r²SCAN+D3(BJ) gives the point defect Sb_Se in Hf2TaS4Se2 (P-1) (1 in every 8 substituted) an a of 3.575 Å, a b-axis length of 6.106 Å, a c lattice constant of 9.503 Å, a mean dopant–neighbour distance over the 3 closest atoms of 2.830 Å and a relative change in volume per atom of 1.552 %. AM05 gives Bi substituting for Te in FrKAg2Te2 (P-3m1) (1 in 8) (remark: doubtful) a total spin moment per cell of 0.428 Bohr magnetons and a maximum spin magnetic moment on a single atom of 0.085 Bohr magnetons. HISS gives Sr2Au3Ga6(10-10) (P-62m) (6.8-Å-thick slab) an average DOS within approximately ±0.2 eV of the Fermi level of 0.305 states/eV per atom. optPBE-vdW gives La6Ag5Al (Cmmm) an average DOS within approximately ±0.4 eV of the Fermi level of 1.069 states/eV per atom. HSE06 gives Ta2Ru3Al (P4/mmm) an average DOS within approximately ±0.2 eV of the Fermi level of 0.549 states/eV per atom. MACE-MPA-0 (machine-learned potential) gives NiPd7B4 (Cm) an elastic Debye temperature θ_D of 331.4 K. r2SCAN predicts that Zn3CoF8 (C2/m) has a formation energy of -2.52 eV atom⁻¹. HSE06 gives YFe2Ge2(1 0 0) (I4/mmm) (3.9-Å-thick slab) (remark: doubtful) a WF of 4.30 eV.